Simulation summary

In₂AlBN₄ in Cm, #8, constrained to the Ga₂AlBN₄ lattice by PBEsol -> hole effective mass mh* harmonically averaged over directions 1.194 mₑ
AuAgIn₈ in C222, #21 by rSCAN (remark: doubtful: the k-mesh, or the interpolation on it, may be too coarse) -> density of electronic states g(E) within roughly 0.2 eV on either side of the Fermi level 0.383 states/eV per atom
B2NP in C2/m by PET-MAD-S 1.6 (machine-learned potential) (remark: doubtful: it includes the strain energy of another functional's geometry) -> ΔHf -0.30 eV atom⁻¹
Hf₃AlC₂ MAX phase by r²SCAN -> density of electronic states g(E) within roughly 0.4 eV on either side of the Fermi level 0.224 states/eV per atom
TaSnSe4 in P-3m1 by PBE+D3(BJ) -> density of electronic states g(E) within roughly 0.2 eV on either side of the Fermi level 0.338 states/eV per atom
Ba₂SrV₂O₇ in I4/mmm, #139 by PBE+U -> ΔHf -2.94 eV atom⁻¹
Bi₂MnFeO₆ in P4/mmm, #123, at a pressure of 4 GPa by PBE -> calculated bandgap energy 0.00 eV
NbTaGe2 in P4/mmm by PET-MAD-S 1.6 (machine-learned potential) -> lowest optical-branch frequency at the BZ center (negative for an imaginary mode) -67.86 cm-1
iron(II) iodide, 2D sheet by MS2 -> workfunction 5.18 eV
TaNbN2 in P-6m2 by PBE -> ΔHf -1.26 eV atom⁻¹
NaSrV2F11 in I4/m by PBE+U -> unit-cell edge length a 7.978 Å, unit-cell edge length c 11.11 Å
VSeTe in P-6m2, P-6m2 order with 5% unlike pairs by LDA -> V/N 21.7 A^3/atom
PdNi₃Ge₄ in Pm, #6 by LDA (remark: doubtful: it includes the strain energy of another functional's geometry) -> ΔHf -0.40 eV atom⁻¹
rock salt yttrium antimonide in Fm3̄m, #225 by r2SCAN+SOC -> bulk modulus B 64 GPa [measured: bulk modulus 58 GPa]
BaAl₂ZrO₆ in R32, #155, at a pressure of 8 GPa by PBE -> relative change in volume ΔV/V0 -4.516 %
rock salt strontium oxide in Fm3̄m, #225 by PBEsol -> Poisson's ratio (Voigt–Reuss–Hill average) 0.238, longitudinal acoustic velocity (polycrystalline average) 5.829 km s⁻¹, polycrystalline shear wave velocity 3.418 km s⁻¹, Debye temperature derived from elastic moduli 440.9 K [measured: Poisson's ratio 0.21 (cubic, polycrystal, 293 K), longitudinal speed of sound 5.674 km/s (300 K, Hill average of single-crystal elastic constants), transverse speed of sound 3.435 km/s (rock salt, single crystal, 298 K, Hill average from single-crystal constants, ultrasonic pulse), Debye temperature 438.5 K (rock salt, 296 K, from elastic constants, Hill average of single-crystal elastic constants, ultrasonic pulse)]